Relaxed structures from a DFT study of NbN (Fm-3m); in uniaxial strain normal to (110)

They can include metastable forms, forms that only their symmetry keeps from distorting, and reference structures, such as a clean host or a free molecule. Many lattices were held, and may come from another functional.

The crystal (NbN), relaxed in r2SCAN with its uniaxial tensile strain held at 1.2% and no other strain:
{"group": "Immm", "cell": {"a": 3.119, "b": 3.157, "c": 4.411}, "sites": [["N", "2c", 0, 0, 0.5], ["Nb", "2a", 0, 0, 0]]}

The crystal (NbN), relaxed in r2SCAN with its uniaxial tensile strain held at 3% and no other strain:
{"group": "Immm", "cell": {"a": 3.119, "b": 3.213, "c": 4.411}, "sites": [["N", "2c", 0, 0, 0.5], ["Nb", "2a", 0, 0, 0]]}

The crystal (NbN), relaxed in r2SCAN with its uniaxial tensile strain held at 6% and no other strain:
{"group": "Immm", "cell": {"a": 3.119, "b": 3.306, "c": 4.411}, "sites": [["N", "2c", 0, 0, 0.5], ["Nb", "2a", 0, 0, 0]]}

The crystal (NbN), relaxed in r2SCAN with its uniaxial tensile strain held at 9% and no other strain:
{"group": "Immm", "cell": {"a": 3.119, "b": 3.4, "c": 4.411}, "sites": [["N", "2c", 0, 0, 0.5], ["Nb", "2a", 0, 0, 0]]}

The crystal (NbN), relaxed in r2SCAN with its uniaxial tensile strain held at 12% and no other strain:
{"group": "Immm", "cell": {"a": 3.119, "b": 3.493, "c": 4.411}, "sites": [["N", "2c", 0, 0, 0.5], ["Nb", "2a", 0, 0, 0]]}

The crystal (NbN), relaxed in r2SCAN with its uniaxial tensile strain held at 15% and no other strain:
{"group": "Immm", "cell": {"a": 3.119, "b": 3.587, "c": 4.411}, "sites": [["N", "2c", 0, 0, 0.5], ["Nb", "2a", 0, 0, 0]]}

The crystal (NbN), relaxed in r2SCAN with its uniaxial tensile strain held at 18% and no other strain:
{"group": "Immm", "cell": {"a": 3.119, "b": 3.681, "c": 4.411}, "sites": [["N", "2c", 0, 0, 0.5], ["Nb", "2a", 0, 0, 0]]}

The crystal (NbN), relaxed in r2SCAN with its uniaxial tensile strain held at 21% and no other strain:
{"group": "Immm", "cell": {"a": 3.119, "b": 3.774, "c": 4.411}, "sites": [["N", "2c", 0, 0, 0.5], ["Nb", "2a", 0, 0, 0]]}

The crystal (NbN), relaxed in r2SCAN with its uniaxial tensile strain held at 24% and no other strain:
{"group": "Immm", "cell": {"a": 3.119, "b": 3.868, "c": 4.411}, "sites": [["N", "2c", 0, 0, 0.5], ["Nb", "2a", 0, 0, 0]]}

The crystal (NbN), relaxed in r2SCAN with its uniaxial tensile strain held at 27% and no other strain:
{"group": "Immm", "cell": {"a": 3.119, "b": 3.961, "c": 4.411}, "sites": [["N", "2c", 0, 0, 0.5], ["Nb", "2a", 0, 0, 0]]}

The crystal (NbN), relaxed in r2SCAN with its uniaxial tensile strain held at 30% and no other strain:
{"group": "Immm", "cell": {"a": 3.119, "b": 4.055, "c": 4.411}, "sites": [["N", "2c", 0, 0, 0.5], ["Nb", "2a", 0, 0, 0]]}

The crystal (NbN), relaxed in r2SCAN with its uniaxial tensile strain held at 33% and no other strain:
{"group": "Immm", "cell": {"a": 3.119, "b": 4.148, "c": 4.411}, "sites": [["N", "2c", 0, 0, 0.5], ["Nb", "2a", 0, 0, 0]]}

The crystal (NbN), relaxed in r2SCAN with its uniaxial tensile strain held at 36% and no other strain:
{"group": "Immm", "cell": {"a": 3.119, "b": 4.242, "c": 4.411}, "sites": [["N", "2c", 0, 0, 0.5], ["Nb", "2a", 0, 0, 0]]}

The crystal (NbN), relaxed in r2SCAN with its uniaxial tensile strain held at 39% and no other strain:
{"group": "Immm", "cell": {"a": 3.119, "b": 4.336, "c": 4.411}, "sites": [["N", "2c", 0, 0, 0.5], ["Nb", "2a", 0, 0, 0]]}

The crystal (NbN), relaxed in r2SCAN with its uniaxial tensile strain held at 42% and no other strain:
{"group": "Immm", "cell": {"a": 3.119, "b": 4.411, "c": 4.429}, "sites": [["N", "2d", 0, 0.5, 0], ["Nb", "2a", 0, 0, 0]]}

The crystal (NbN), relaxed in r2SCAN with its uniaxial tensile strain held at 45% and no other strain:
{"group": "Immm", "cell": {"a": 3.119, "b": 4.411, "c": 4.523}, "sites": [["N", "2d", 0, 0.5, 0], ["Nb", "2a", 0, 0, 0]]}

The crystal (NbN), relaxed in r2SCAN with its uniaxial tensile strain held at 48% and no other strain:
{"group": "Immm", "cell": {"a": 3.119, "b": 4.411, "c": 4.616}, "sites": [["N", "2d", 0, 0.5, 0], ["Nb", "2a", 0, 0, 0]]}

The crystal (NbN), relaxed in PBEsol with its uniaxial tensile strain held at 1.2% and no other strain:
{"group": "Immm", "cell": {"a": 3.098, "b": 3.135, "c": 4.381}, "sites": [["N", "2c", 0, 0, 0.5], ["Nb", "2a", 0, 0, 0]]}

The crystal (NbN), relaxed in PBEsol with its uniaxial tensile strain held at 3% and no other strain:
{"group": "Immm", "cell": {"a": 3.098, "b": 3.19, "c": 4.381}, "sites": [["N", "2c", 0, 0, 0.5], ["Nb", "2a", 0, 0, 0]]}

The crystal (NbN), relaxed in PBEsol with its uniaxial tensile strain held at 6% and no other strain:
{"group": "Immm", "cell": {"a": 3.098, "b": 3.283, "c": 4.381}, "sites": [["N", "2c", 0, 0, 0.5], ["Nb", "2a", 0, 0, 0]]}

The crystal (NbN), relaxed in PBEsol with its uniaxial tensile strain held at 9% and no other strain:
{"group": "Immm", "cell": {"a": 3.098, "b": 3.376, "c": 4.381}, "sites": [["N", "2c", 0, 0, 0.5], ["Nb", "2a", 0, 0, 0]]}

The crystal (NbN), relaxed in PBEsol with its uniaxial tensile strain held at 12% and no other strain:
{"group": "Immm", "cell": {"a": 3.098, "b": 3.469, "c": 4.381}, "sites": [["N", "2b", 0, 0.5, 0.5], ["Nb", "2d", 0, 0.5, 0]]}

The crystal (NbN), relaxed in PBEsol with its uniaxial tensile strain held at 15% and no other strain:
{"group": "Immm", "cell": {"a": 3.098, "b": 3.562, "c": 4.381}, "sites": [["N", "2b", 0, 0.5, 0.5], ["Nb", "2d", 0, 0.5, 0]]}

The crystal (NbN), relaxed in PBEsol with its uniaxial tensile strain held at 18% and no other strain:
{"group": "Immm", "cell": {"a": 3.098, "b": 3.655, "c": 4.381}, "sites": [["N", "2b", 0, 0.5, 0.5], ["Nb", "2d", 0, 0.5, 0]]}

The crystal (NbN), relaxed in PBEsol with its uniaxial tensile strain held at 21% and no other strain:
{"group": "Immm", "cell": {"a": 3.098, "b": 3.748, "c": 4.381}, "sites": [["N", "2b", 0, 0.5, 0.5], ["Nb", "2d", 0, 0.5, 0]]}

The crystal (NbN), relaxed in PBEsol with its uniaxial tensile strain held at 24% and no other strain:
{"group": "Immm", "cell": {"a": 3.098, "b": 3.841, "c": 4.381}, "sites": [["N", "2b", 0, 0.5, 0.5], ["Nb", "2d", 0, 0.5, 0]]}

The crystal (NbN), relaxed in PBEsol with its uniaxial tensile strain held at 27% and no other strain:
{"group": "Immm", "cell": {"a": 3.098, "b": 3.934, "c": 4.381}, "sites": [["N", "2b", 0, 0.5, 0.5], ["Nb", "2d", 0, 0.5, 0]]}

The crystal (NbN), relaxed in PBEsol with its uniaxial tensile strain held at 30% and no other strain:
{"group": "Immm", "cell": {"a": 3.098, "b": 4.027, "c": 4.381}, "sites": [["N", "2b", 0, 0.5, 0.5], ["Nb", "2d", 0, 0.5, 0]]}

The crystal (NbN), relaxed in PBEsol with its uniaxial tensile strain held at 33% and no other strain:
{"group": "Immm", "cell": {"a": 3.098, "b": 4.12, "c": 4.381}, "sites": [["N", "2b", 0, 0.5, 0.5], ["Nb", "2d", 0, 0.5, 0]]}

The crystal (NbN), relaxed in PBEsol with its uniaxial tensile strain held at 36% and no other strain:
{"group": "Immm", "cell": {"a": 3.098, "b": 4.213, "c": 4.381}, "sites": [["N", "2b", 0, 0.5, 0.5], ["Nb", "2d", 0, 0.5, 0]]}

The crystal (NbN), relaxed in PBEsol with its uniaxial tensile strain held at 39% and no other strain:
{"group": "Immm", "cell": {"a": 3.098, "b": 4.306, "c": 4.381}, "sites": [["N", "2b", 0, 0.5, 0.5], ["Nb", "2d", 0, 0.5, 0]]}

The crystal (NbN), relaxed in PBEsol with its uniaxial tensile strain held at 42% and no other strain:
{"group": "Immm", "cell": {"a": 3.098, "b": 4.381, "c": 4.399}, "sites": [["N", "2d", 0, 0.5, 0], ["Nb", "2a", 0, 0, 0]]}

The crystal (NbN), relaxed in PBEsol with its uniaxial tensile strain held at 45% and no other strain:
{"group": "Immm", "cell": {"a": 3.098, "b": 4.381, "c": 4.491}, "sites": [["N", "2d", 0, 0.5, 0], ["Nb", "2a", 0, 0, 0]]}

The crystal (NbN), relaxed in RPBE with its uniaxial tensile strain held at 1.2% and no other strain:
{"group": "Immm", "cell": {"a": 3.141, "b": 3.179, "c": 4.442}, "sites": [["N", "2c", 0, 0, 0.5], ["Nb", "2a", 0, 0, 0]]}

The crystal (NbN), relaxed in RPBE with its uniaxial tensile strain held at 3% and no other strain:
{"group": "Immm", "cell": {"a": 3.141, "b": 3.235, "c": 4.442}, "sites": [["N", "2c", 0, 0, 0.5], ["Nb", "2a", 0, 0, 0]]}

The crystal (NbN), relaxed in RPBE with its uniaxial tensile strain held at 6% and no other strain:
{"group": "Immm", "cell": {"a": 3.141, "b": 3.329, "c": 4.442}, "sites": [["N", "2c", 0, 0, 0.5], ["Nb", "2a", 0, 0, 0]]}

The crystal (NbN), relaxed in RPBE with its uniaxial tensile strain held at 9% and no other strain:
{"group": "Immm", "cell": {"a": 3.141, "b": 3.424, "c": 4.442}, "sites": [["N", "2c", 0, 0, 0.5], ["Nb", "2a", 0, 0, 0]]}

The crystal (NbN), relaxed in RPBE with its uniaxial tensile strain held at 12% and no other strain:
{"group": "Immm", "cell": {"a": 3.141, "b": 3.518, "c": 4.442}, "sites": [["N", "2c", 0, 0, 0.5], ["Nb", "2a", 0, 0, 0]]}

The crystal (NbN), relaxed in RPBE with its uniaxial tensile strain held at 15% and no other strain:
{"group": "Immm", "cell": {"a": 3.141, "b": 3.612, "c": 4.442}, "sites": [["N", "2c", 0, 0, 0.5], ["Nb", "2a", 0, 0, 0]]}

The crystal (NbN), relaxed in RPBE with its uniaxial tensile strain held at 18% and no other strain:
{"group": "Immm", "cell": {"a": 3.141, "b": 3.706, "c": 4.442}, "sites": [["N", "2c", 0, 0, 0.5], ["Nb", "2a", 0, 0, 0]]}

The crystal (NbN), relaxed in RPBE with its uniaxial tensile strain held at 21% and no other strain:
{"group": "Immm", "cell": {"a": 3.141, "b": 3.8, "c": 4.442}, "sites": [["N", "2c", 0, 0, 0.5], ["Nb", "2a", 0, 0, 0]]}

The crystal (NbN), relaxed in RPBE with its uniaxial tensile strain held at 24% and no other strain:
{"group": "Immm", "cell": {"a": 3.141, "b": 3.895, "c": 4.442}, "sites": [["N", "2c", 0, 0, 0.5], ["Nb", "2a", 0, 0, 0]]}

The crystal (NbN), relaxed in RPBE with its uniaxial tensile strain held at 27% and no other strain:
{"group": "Immm", "cell": {"a": 3.141, "b": 3.989, "c": 4.442}, "sites": [["N", "2c", 0, 0, 0.5], ["Nb", "2a", 0, 0, 0]]}

The crystal (NbN), relaxed in RPBE with its uniaxial tensile strain held at 30% and no other strain:
{"group": "Immm", "cell": {"a": 3.141, "b": 4.083, "c": 4.442}, "sites": [["N", "2c", 0, 0, 0.5], ["Nb", "2a", 0, 0, 0]]}

The crystal (NbN), relaxed in RPBE with its uniaxial tensile strain held at 33% and no other strain:
{"group": "Immm", "cell": {"a": 3.141, "b": 4.177, "c": 4.442}, "sites": [["N", "2c", 0, 0, 0.5], ["Nb", "2a", 0, 0, 0]]}

The crystal (NbN), relaxed in RPBE with its uniaxial tensile strain held at 36% and no other strain:
{"group": "Immm", "cell": {"a": 3.141, "b": 4.272, "c": 4.442}, "sites": [["N", "2c", 0, 0, 0.5], ["Nb", "2a", 0, 0, 0]]}

The crystal (NbN), relaxed in RPBE with its uniaxial tensile strain held at 39% and no other strain:
{"group": "Immm", "cell": {"a": 3.141, "b": 4.366, "c": 4.442}, "sites": [["N", "2c", 0, 0, 0.5], ["Nb", "2a", 0, 0, 0]]}

The crystal (NbN), relaxed in RPBE with its uniaxial tensile strain held at 42% and no other strain:
{"group": "Immm", "cell": {"a": 3.141, "b": 4.442, "c": 4.46}, "sites": [["N", "2d", 0, 0.5, 0], ["Nb", "2a", 0, 0, 0]]}

The crystal (NbN), relaxed in RPBE with its uniaxial tensile strain held at 45% and no other strain:
{"group": "Immm", "cell": {"a": 3.141, "b": 4.442, "c": 4.554}, "sites": [["N", "2d", 0, 0.5, 0], ["Nb", "2a", 0, 0, 0]]}
